| compound | space group | case | theory | remark | result |
|---|---|---|---|---|---|
| Mo2Ni | I4/mcm | - | r²SCAN | - | unit-cell edge length a 5.922 angstrom; unit-cell edge length c 4.781 angstrom; density 9.927 g/cm3; ⟨dNN⟩ 2.485 angstrom; shortest interatomic distance d_min 2.391 angstrom |
| CdLaPd2 | R-3m | - | r²SCAN | - | density of states N(E) averaged over approximately EF ± 0.4 eV 0.444 states/eV per atom |
| PtAu5Ag4 | P4/mmm | - | r2SCAN+rVV10 | doubtful | density of states N(E) averaged over approximately EF ± 0.4 eV 0.348 states/eV per atom |
| Mg2HgZnS4 | R3m | - | HSE06 | - | E_f -1.07 eV per atom |
| MgRh3In2 | P-3m1 | - | PET-OMat-S (machine-learned potential) | - | E_f -0.51 eV per atom |
| TiNb3B4 | Pmm2 | Ga_B defect (site 4 of 4), 1 in every 16 substituted | r²SCAN | - | energy of substitution 2.18 eV |
| Ti2CuAl | P3m1 | V_Ti^{0} defect (site 2 of 4), 32-atom supercell, elemental reference states | PET-MAD-S 1.6 (machine-learned potential) | - | formation enthalpy 1.20 eV |
| BaCdCr2O8 | I-4m2 | - | PET-MAD-S 1.6 (machine-learned potential) | - | mean atomic volume 15.4 Å³ per atom |
| zircon-type ZrSiO4 | - | substitutional vanadium on the Si site, 1 in every 8 substituted | r2SCAN+rVV10 | - | total magnetization of the cell 1 μ_B; highest spin moment of any atom 0.757 μ_B |
| Pb5SnSe4S2 | P2/m | - | LDA | doubtful: it includes the strain energy of another functional's geometry | mixing energy relative to Pb5SnS6 and Pb5SnSe6 in the P2/m structure 9.277 meV per atom |
| YAu6Al | C2/m | V_Al^{0} defect, 32 atoms per supercell | PBEsol | - | density of states N(E) averaged over approximately EF ± 0.4 eV 0.350 states/eV per atom |
| HfGeO4 | I4_1/a | Cu_Hf defect, 1 in every 8 substituted | mBJ | - | total magnetization of the cell 3 μ_B; highest spin moment of any atom 1.122 μ_B |
| Y3TiO6 | R3 | - | HSEsol | - | highest spin moment of any atom 0.746 μ_B; mixing energy relative to Ti2O3 and Y2O3 in the R-3c structure 26.37 meV per atom |
| Sc5GeTe4 | I4/m | - | HSE03 | - | density of states N(E) averaged over approximately EF ± 0.2 eV 0.525 states/eV per atom |
| Pb4SnSeTe4(11-20) slab | R-3m | 9.0 Å thick film | optB88-vdW | - | ionisation energy 4.70 eV |
| HfVO4(010) slab | P2/c | 5.1 Å thick film | MACE-MPA-0 (machine-learned potential) | - | specific surface energy 0.50 J m-2 |
| HfTaS2Te2 | P3m1 | F_S defect (next to 3 Ta), 1 in every 8 substituted | HSE06+D3(BJ) | doubtful: a reported test of magnetic order or of stability may not show what is said of it | density of states N(E) averaged over approximately EF ± 0.4 eV 0.292 states/eV per atom |
| rock-salt AgF | Fm-3m | (001) surface, 12.2 Å film | PBEsol | - | workfunction 5.54 eV |
| Ca4Ag3Bi | R-3m | - | HISS | - | density of states N(E) averaged over approximately EF ± 0.4 eV 0.400 states/eV per atom; Voigt–Reuss–Hill shear modulus 16.27 GPa; Hill-averaged Young's modulus 41.95 GPa; C11 62.19 GPa; C12 27.99 GPa; C13 20.85 GPa |
| HfZr2TiO8 | Imm2 | - | PBEsol | - | average nearest-neighbor distance around Zr (CN = 6) 2.092 angstrom |
| Zr2TiN2 | C2/m | neutral Zr vacancy (4-fold site), 30-atom cell | optPBE-vdW | - | density of states N(E) averaged over approximately EF ± 0.4 eV 0.482 states/eV per atom |
| Ag8SeTe3 | P1 | V_Ag^{0} defect (next to 3 Ag and 3 Te), 24 atoms per supercell | PBEsol | - | calculated energy gap between occupied and unoccupied states 0.000 eV |
| AgAlS2 | P3m1 | Sn_Al defect, 1 in every 9 substituted | HSE06 | doubtful: it includes the strain energy of another functional's geometry | energy of substitution 3.01 eV |
| GaAl4P4As | Cm | - | HSE06 | - | mean atomic volume 20.9 Å³ per atom |
| ZrMoZn4 | F-43m | - | AM05 | - | density of states N(E) averaged over approximately EF ± 0.4 eV 0.664 states/eV per atom |
| La3FeC3(001) slab | Cmcm | 5.4 Å thick film | PET-OMat-S (machine-learned potential) | - | specific surface energy 0.59 J m-2 |
| Mg3RuRh2Sn3 | P-62m | - | PBEsol | - | mean atomic volume 17.7 Å³ per atom |
| Cr2TiZr2N5 | R3m | V_Cr^{0} defect (site 1 of 2), 40 atoms per supercell | HSE06 | not the ground state | highest spin moment of any atom 2.374 μ_B |
| B2 IrAl | - | Mg_Al defect, 1 in every 16 substituted | OFR2 | - | energy of substitution 0.23 eV |
| Cs3La3TeS5 | Cm | - | HSE06 | - | mean atomic volume 34.5 Å³ per atom |
| D019 WIr3 | P6_3/mmc | Zn_Ir defect, 1 in every 18 substituted | PBEsol | - | density of states N(E) averaged over approximately EF ± 0.4 eV 0.568 states/eV per atom |
| Zr3Hf2TiGe2P | Amm2 | - | r²SCAN | - | E_f -0.96 eV per atom |